First-principles data

Ag2ZnSiSSe3 in Cm, #8, on the lattice of Ag2CdSiSSe3
functional: HSE06
remark: doubtful
reciprocal of the direction-averaged inverse hole effective mass: 0.388 m_e

AgPb2GaS4 in Pmn2_1, #31
functional: r2SCAN
remark: doubtful
reciprocal of the direction-averaged inverse hole effective mass: 0.770 m_e

Sr2TaNO3 in Immm, at 8 GPa
functional: r2SCAN
reciprocal of the direction-averaged inverse hole effective mass: 0.352 m_e

RbAu2As in Cmcm
functional: r2SCAN
reciprocal of the direction-averaged inverse hole effective mass: 0.617 m_e

C7H3F2N in P2_1/m, #11, at 3 GPa
functional: mBJ
remark: doubtful
reciprocal of the direction-averaged inverse hole effective mass: 2.411 m_e

2H-ScCuO2 in P6_3/mmc, #194, +0.75% uniaxial strain along [0001]
functional: r2SCAN
remark: doubtful
reciprocal of the direction-averaged inverse hole effective mass: 1.891 m_e

CuAgSbO3 in Pc, #7
functional: r2SCAN
remark: doubtful
reciprocal of the direction-averaged inverse hole effective mass: 3.833 m_e

Sn2ZnO3 in P2_1/m, #11
functional: LDA
reciprocal of the direction-averaged inverse hole effective mass: 0.828 m_e

Mg6SSeTe4 in P3m1, +1.12% shear strain between [0001] and [11-20]
functional: mBEEF
reciprocal of the direction-averaged inverse hole effective mass: 0.659 m_e

cadmium zirconate in Pnma, #62
functional: SOGGA
remark: doubtful
reciprocal of the direction-averaged inverse hole effective mass: 4.148 m_e

C6H6N2O2Te in P-1, #2, +1% biaxial strain in the (001) plane
functional: rVV10
reciprocal of the direction-averaged inverse hole effective mass: 2.228 m_e
ΔE vs. the undeformed cell: 0.112 meV atom⁻¹
mean biaxial stress (tension positive): 0.169 GPa

HfSn2PtSe8 in P2/m
functional: r2SCAN+rVV10
remark: doubtful
reciprocal of the direction-averaged inverse hole effective mass: 0.483 m_e

monoclinic tetrathiafulvalene (C6H4S4)
functional: LDA
reciprocal of the direction-averaged inverse hole effective mass: 2.079 m_e

BaCaCdP2 in Cmc2_1, #36
functional: SG4
reciprocal of the direction-averaged inverse hole effective mass: 0.295 m_e

B6NP5 in Pmm2, -1.5% biaxial strain in the (001) plane
functional: r2SCAN+D4
reciprocal of the direction-averaged inverse hole effective mass: 0.277 m_e
median ħω of optical transitions: 6.776 eV

scheelite-type calcium molybdenum oxide in I4_1/a, #88
functional: vdW-DF2
reciprocal of the direction-averaged inverse hole effective mass: 2.356 m_e

ε-molybdic anhydride, +4.5% shear strain between [100] and [010]
functional: r2SCAN
reciprocal of the direction-averaged inverse hole effective mass: 1.762 m_e
median ħω of optical transitions: 5.869 eV

CdH12TeO9 in R3
functional: LDA
remark: doubtful
reciprocal of the direction-averaged inverse hole effective mass: 4.811 m_e

RbAgSiCl6 in P312, #149
functional: r2SCAN
remark: doubtful
reciprocal of the direction-averaged inverse hole effective mass: 4.657 m_e

MgCd2Zn4Te7 in R3m, +0.75% biaxial strain in the (0001) plane
functional: r2SCAN
reciprocal of the direction-averaged inverse hole effective mass: 0.310 m_e
ΔE vs. the undeformed cell: 0.832 meV atom⁻¹
mean biaxial stress (tension positive): 0.625 GPa

SrSnO3 in Imma
functional: PBEsol+D3(BJ)
remark: doubtful
reciprocal of the direction-averaged inverse hole effective mass: 1.843 m_e

Ca2TeF2 in P-3m1, #164, -1.5% biaxial strain in the (11-20) plane, other dimensions held
functional: vdW-DF2
remark: doubtful
reciprocal of the direction-averaged inverse hole effective mass: 0.695 m_e

SiCl3 in R-3, #148
functional: rev-vdW-DF2
reciprocal of the direction-averaged inverse hole effective mass: 2.395 m_e

dithallium pentasulfide in C2/m, #12
functional: OFR2
reciprocal of the direction-averaged inverse hole effective mass: 0.357 m_e